[PBEsol] AgTi3 (Pm-3n, No. 223), under biaxial strain of -1% in the (001) plane (remark: without LO-TO splitting): top optical phonon = 305 cm-1
[r2SCAN] F2NbO8TaZr2 (P2, No. 3): energy of formation = -3.39 eV/atom
[r2SCAN] As2LaNi2 (I4/mmm, No. 139), under biaxial strain of +0.75% in the (001) plane: calculated band gap = 0.00 eV
[vdW-DF3-opt2] CaCs2I4 (I4/mmm, No. 139): energy of formation = -1.91 eV/atom
[PBEsol] AlGaN4Sc2 (C2/m, No. 12), under biaxial strain of +1.2% in the (001) plane: energy relative to the unstrained cell = 3.316 meV/atom, mean in-plane stress, positive in tension = 4.281 GPa
[r2SCAN] CsAlS2 (C2/c), +2.4% uniaxial strain along [010], other dimensions held: mean distance to the nearest neighbour = 2.624 Å, shortest distance from Cs to its first shell of neighbours = 3.726 Å, longest distance from Cs to its first shell of neighbours = 3.820 Å
[PBEsol] Y4ZrSc3P4 (C2/m): energy of formation = -1.15 eV/atom
[HISS] Mg2Hg2SSe3 (P3m1): calculated band gap = 1.35 eV
[r2SCAN] AlRhH6 (R-3m): energy of formation = 0.26 eV/atom
[r2SCAN+D3(BJ)] CsTiO6I (P312), -1% biaxial strain in the (0001) plane: calculated smallest direct gap = 2.668 eV
[G0W0+BSE] GaPOS3 (P1), -1.2% uniaxial strain along [001]: binding energy of the lowest direct exciton = 0.598 eV, energy of the lowest bright exciton = 4.778 eV, refractive index at 589 nm with excitons = 2.230
[r2SCAN] FrHNi (Cmcm, No. 63): density of states within about 0.2 eV of the Fermi level = 0.357 states/eV per atom
[HSE06] AgPPd (F-43m, No. 216): density of states within about 0.2 eV of the Fermi level = 0.428 states/eV per atom, mean Fermi velocity = 9.280 10⁵ m/s
[MACE-MPA-0 (machine-learned potential)] Ti4CO (P2/m) (remark: without LO-TO splitting): top optical phonon = 551 cm-1
[r2SCAN] CaCdH6Ru (Cm, No. 8), constrained to the BaRuCdH6 lattice: static permittivity = 17.3
[PBEsol] Al3Ni2V (P4/mmm, No. 123): bulk modulus = 165 GPa